DFT results

* amorphous InGaZnO4 quenched at 3 K/ps, O atom (neighbours Ga at 1.79 Å (which has 3 O), Ga at 1.88 Å (5 O), In at 2.26 Å (6 O); 3.21 Å from the defect) at an O vacancy (charge +1; the missing O was bonded to 2 Ga and 2 Zn; nearest metals Ga at 1.8 Å, Zn at 2.0 Å, Zn at 2.3 Å, Ga at 2.4 Å and Ga at 3.6 Å): LAK on r2SCAN geometries (remark: not checked against measurements; a learned potential made the glass; this form is never the stable one in HSE06) isotropic ¹⁷O hyperfine coupling -52.3 MHz, principal ¹⁷O hyperfine value (smallest in size) -42.4 MHz, principal ¹⁷O hyperfine value (middle in size) -42.7 MHz, principal ¹⁷O hyperfine value (largest in size) -71.9 MHz